First-principles data

crystal & space group & case & method & remark & result \\
\hline
V$_2$Ta (10$\bar{1}$0) surface & P6$_3$/mmc, No. 194 & 8.7 Å film & PBEsol & - & density of states within about 0.2 eV of the Fermi level 1.188 states/eV per atom \\
MgB$_2$C$_2$ (001) surface & Pnnm, No. 58 & 6.9 Å film & PET-MAD-S 1.6 (machine-learned potential) & - & surface energy 2.8 J/m2 \\
Ni$_4$Ti$_3$ & R$\bar{3}$, No. 148 & Ta$_{Ni}$ defect (14-fold site), 1 in 16 & PBEsol & - & substitution energy 1.2 eV \\
SnInAu$_4$Sb$_2$ & Fmmm, No. 69 & - & HSE06 & - & volume 23 Å³/atom \\
CuPdSr$_2$As$_2$ & P$\bar{6}$m2, No. 187 & - & MACE-MPA-0 (machine-learned potential) & - & elastic constant C44 29.31 GPa; Poisson's ratio (Hill average) 0.271; longitudinal speed of sound in a polycrystal 4.195 km/s; transverse speed of sound in a polycrystal 2.353 km/s; elastic Debye temperature 272.1 K \\
GaIn$_4$P$_2$As$_3$ & C2, No. 5 & - & HSE06 & - & computed band gap 0.9 eV \\
Al$_2$GaN$_3$ & P31m, No. 157 & - & SevenNet-l3i5 (machine-learned potential) & - & volume 11 Å³/atom \\
AlTaTi (10$\bar{1}$0) surface & P6$_3$/mmc, No. 194 & 7.9 Å film & HSE12 & - & computed band gap 0.0 eV \\
Mn2Fe3Ga3 & Pmmm & neutral C interstitial, 32-atom cell & LDA & - & density of states within about 0.4 eV of the Fermi level 0.804 states/eV per atom; spin polarisation near the Fermi level -41.27 %; largest spin moment on one atom 2.549 μB \\
W$_3$NbS$_3$Se$_5$ & P3m1, No. 156 & Cl$_{S}$ defect (site 1 of 3), 1 in 9 & HSE06+D3(BJ) & - & density of states within about 0.4 eV of the Fermi level 0.197 states/eV per atom \\
Sn$_2$CuLa$_8$ & P$\bar{1}$, No. 2 & - & r2SCAN & without LO-TO splitting & highest zone-center phonon 135 cm-1 \\
Bi$_2$Si$_3$O$_9$ & P6$_3$/m, No. 176 & - & HSE06 & doubtful: it includes the strain energy of another functional's geometry & formation energy -2.4 eV/atom \\
Al$_3$As$_2$Sb & Pmn2$_1$, No. 31 & - & r2SCAN & - & electron effective mass 0.33 m_e \\
VRb$_2$F$_2$Cl$_4$ & C2/m, No. 12 & O$_{Cl}$ defect (site 1 of 2), 1 in 16 & HSE06 & - & substitution energy 0.0 eV \\
In4Ga2As3Sb3 & Pm & neutral Ga-on-Sb antisite (next to 4 In), 24-atom cell, from the pure elements & r2SCAN & doubtful: it includes the strain energy of another functional's geometry & formation energy 1.0 eV \\
Cu$_2$ScO$_4$ & I4$_1$/a, No. 88 & H$_{i}$ (q = 0) defect, 28-atom cell, from the pure elements & r2SCAN & - & formation energy -0.2 eV \\